Computed values

Ag₂Ca₅Ba (space group Immm, No. 71) by r2SCAN meta-GGA (remark: metallic, and in good metals electrons carry most of the heat) => Pugh's ductility index (B/G) 2.86, longitudinal elastic wave velocity (vl) 3.18 km/s, shear sound velocity 1.55 km/s, vm 1.74 km/s, Debye temperature 155 K, minimal lattice thermal conductivity (k_min) 0.31 W/(m K)
AuAg₃Pt₂ (space group P3̄m1, No. 164) by r2SCAN meta-GGA (remark: metallic, and in good metals electrons carry most of the heat) => Pugh's ductility index (B/G) 3.39, longitudinal elastic wave velocity (vl) 3.83 km/s, shear sound velocity 1.76 km/s, vm 1.99 km/s, Debye temperature 233 K, minimal lattice thermal conductivity (k_min) 0.63 W/(m K)